{"compound": "Gd2Al3Ge4", "space_group": "Cmce", "method": "r2SCAN meta-GGA", "Gd 5d partial density of states at the Fermi level per eV per Gd atom": 0.39, "Gd 4f partial density of states at the Fermi level per eV per Gd atom": 0.057, "Al 3p partial density of states at the Fermi level per eV per Al atom": 0.11, "Ge 4s partial density of states at the Fermi level per eV per Ge atom": 0.037, "Ge 4p partial density of states at the Fermi level per eV per Ge atom": 0.15}
{"compound": "YCo2GeC", "space_group": "Cmcm", "method": "r2SCAN meta-GGA", "Y 4d partial density of states at the Fermi level per eV per Y atom": 0.23, "Co 3d partial density of states at the Fermi level per eV per Co atom": 0.49, "Ge 4s partial density of states at the Fermi level per eV per Ge atom": 0.013, "Ge 4p partial density of states at the Fermi level per eV per Ge atom": 0.12, "C 2p partial density of states at the Fermi level per eV per C atom": 0.17}
{"compound": "HfNbGa6", "space_group": "P4/mmm", "method": "r2SCAN meta-GGA", "Hf 5d partial density of states at the Fermi level per eV per Hf atom": 0.36, "Nb 4d partial density of states at the Fermi level per eV per Nb atom": 0.48, "Ga 4s partial density of states at the Fermi level per eV per Ga atom": 0.007, "Ga 4p partial density of states at the Fermi level per eV per Ga atom": 0.065}
{"compound": "Au3Al", "space_group": "C2/m", "method": "r2SCAN meta-GGA", "Au 5d partial density of states at the Fermi level per eV per Au atom": 0.074, "Al 3p partial density of states at the Fermi level per eV per Al atom": 0.33}
{"compound": "Na3AgIn2", "space_group": "Fd-3m", "method": "r2SCAN meta-GGA", "Ag 4d partial density of states at the Fermi level per eV per Ag atom": 0.047, "In 5s partial density of states at the Fermi level per eV per In atom": 0.14, "In 5p partial density of states at the Fermi level per eV per In atom": 0.56}
{"compound": "La2PtTe", "space_group": "P63/mmc", "method": "r2SCAN+rVV10", "La 5d partial density of states at the Fermi level per eV per La atom": 0.43, "La 4f partial density of states at the Fermi level per eV per La atom": 0.046, "Pt 5d partial density of states at the Fermi level per eV per Pt atom": 0.033, "Te 5s partial density of states at the Fermi level per eV per Te atom": 0.009, "Te 5p partial density of states at the Fermi level per eV per Te atom": 0.048}
{"compound": "LaAu3Al4", "space_group": "P4/mmm", "method": "r2SCAN meta-GGA", "La 5d partial density of states at the Fermi level per eV per La atom": 0.84, "La 4f partial density of states at the Fermi level per eV per La atom": 0.12, "Au 5d partial density of states at the Fermi level per eV per Au atom": 0.082, "Al 3p partial density of states at the Fermi level per eV per Al atom": 0.40}
{"compound": "Cr2FeB2", "space_group": "Immm", "method": "r2SCAN meta-GGA", "Cr 3d partial density of states at the Fermi level per eV per Cr atom": 0.62, "Fe 3d partial density of states at the Fermi level per eV per Fe atom": 0.61, "B 2p partial density of states at the Fermi level per eV per B atom": 0.067}
{"compound": "Nb4NiC2", "space_group": "Cmcm", "method": "r2SCAN meta-GGA", "Nb 4d partial density of states at the Fermi level per eV per Nb atom": 0.70, "Ni 3d partial density of states at the Fermi level per eV per Ni atom": 0.79, "C 2p partial density of states at the Fermi level per eV per C atom": 0.10}
{"compound": "Ba2Eu2BiAsO", "space_group": "I4mm", "method": "r2SCAN+rVV10", "As 4p partial density of states at the Fermi level per eV per As atom": 0.006, "O 2p partial density of states at the Fermi level per eV per O atom": 0.012}
{"compound": "Ba2Pd", "space_group": "Pnma", "method": "r2SCAN meta-GGA", "Ba 5d partial density of states at the Fermi level per eV per Ba atom": 0.86, "Pd 4d partial density of states at the Fermi level per eV per Pd atom": 0.10}
{"compound": "IrGa", "space_group": "C2/m", "method": "r2SCAN meta-GGA", "Ir 5d partial density of states at the Fermi level per eV per Ir atom": 0.30, "Ga 4s partial density of states at the Fermi level per eV per Ga atom": 0.020, "Ga 4p partial density of states at the Fermi level per eV per Ga atom": 0.091}
{"compound": "Ba2Sr3Au2", "space_group": "C2/m", "method": "r2SCAN meta-GGA", "Ba 5d partial density of states at the Fermi level per eV per Ba atom": 0.88, "Sr 4d partial density of states at the Fermi level per eV per Sr atom": 0.60, "Au 5d partial density of states at the Fermi level per eV per Au atom": 0.029}
{"compound": "Ti10Ge7", "space_group": "P-31m", "method": "r2SCAN meta-GGA", "Ti 3d partial density of states at the Fermi level per eV per Ti atom": 0.79, "Ge 4s partial density of states at the Fermi level per eV per Ge atom": 0.003, "Ge 4p partial density of states at the Fermi level per eV per Ge atom": 0.068}
{"compound": "Ba6Rh2Ag", "space_group": "P-31m", "method": "r2SCAN meta-GGA", "Ba 5d partial density of states at the Fermi level per eV per Ba atom": 0.61, "Rh 4d partial density of states at the Fermi level per eV per Rh atom": 0.12, "Ag 4d partial density of states at the Fermi level per eV per Ag atom": 0.012}
{"compound": "Y2Rh2ZnAl", "space_group": "Ibam", "method": "r2SCAN meta-GGA", "Y 4d partial density of states at the Fermi level per eV per Y atom": 0.68, "Rh 4d partial density of states at the Fermi level per eV per Rh atom": 0.35, "Zn 3d partial density of states at the Fermi level per eV per Zn atom": 0.009, "Al 3p partial density of states at the Fermi level per eV per Al atom": 0.61}
{"compound": "Zr2Mo3Ge4", "space_group": "P2_1/c", "method": "r2SCAN meta-GGA", "Zr 4d partial density of states at the Fermi level per eV per Zr atom": 0.63, "Mo 4d partial density of states at the Fermi level per eV per Mo atom": 1.24, "Ge 4s partial density of states at the Fermi level per eV per Ge atom": 0.009, "Ge 4p partial density of states at the Fermi level per eV per Ge atom": 0.12}
{"compound": "MnFe2Ni9", "space_group": "P4/mmm", "method": "r2SCAN meta-GGA", "Mn 3d partial density of states at the Fermi level per eV per Mn atom": 0.13, "Fe 3d partial density of states at the Fermi level per eV per Fe atom": 0.16, "Ni 3d partial density of states at the Fermi level per eV per Ni atom": 0.46}
{"compound": "ThAu", "space_group": "Cmcm", "method": "r2SCAN meta-GGA", "Th 6d partial density of states at the Fermi level per eV per Th atom": 0.96, "Th 5f partial density of states at the Fermi level per eV per Th atom": 0.30, "Au 5d partial density of states at the Fermi level per eV per Au atom": 0.088}
{"compound": "La3ScGe2", "space_group": "Immm", "method": "r2SCAN meta-GGA", "La 5d partial density of states at the Fermi level per eV per La atom": 0.77, "La 4f partial density of states at the Fermi level per eV per La atom": 0.090, "Sc 3d partial density of states at the Fermi level per eV per Sc atom": 1.05, "Ge 4s partial density of states at the Fermi level per eV per Ge atom": 0.009, "Ge 4p partial density of states at the Fermi level per eV per Ge atom": 0.17}
{"compound": "NbV5Cr6", "space_group": "Immm", "method": "r2SCAN meta-GGA", "Nb 4d partial density of states at the Fermi level per eV per Nb atom": 0.70, "V 3d partial density of states at the Fermi level per eV per V atom": 0.96, "Cr 3d partial density of states at the Fermi level per eV per Cr atom": 0.73}
{"compound": "Gd2PtAl4Ge2", "space_group": "I4/mmm", "method": "r2SCAN meta-GGA", "Gd 5d partial density of states at the Fermi level per eV per Gd atom": 0.62, "Gd 4f partial density of states at the Fermi level per eV per Gd atom": 0.073, "Pt 5d partial density of states at the Fermi level per eV per Pt atom": 0.099, "Al 3p partial density of states at the Fermi level per eV per Al atom": 0.15, "Ge 4s partial density of states at the Fermi level per eV per Ge atom": 0.016, "Ge 4p partial density of states at the Fermi level per eV per Ge atom": 0.27}
{"compound": "GdY2Pd3In3", "space_group": "Amm2", "method": "r2SCAN meta-GGA", "Gd 5d partial density of states at the Fermi level per eV per Gd atom": 0.81, "Gd 4f partial density of states at the Fermi level per eV per Gd atom": 0.060, "Y 4d partial density of states at the Fermi level per eV per Y atom": 0.95, "Pd 4d partial density of states at the Fermi level per eV per Pd atom": 0.17, "In 5s partial density of states at the Fermi level per eV per In atom": 0.029, "In 5p partial density of states at the Fermi level per eV per In atom": 0.69}
{"compound": "SrNi3", "space_group": "R-3m", "method": "r2SCAN meta-GGA", "Sr 4d partial density of states at the Fermi level per eV per Sr atom": 0.14, "Ni 3d partial density of states at the Fermi level per eV per Ni atom": 1.06}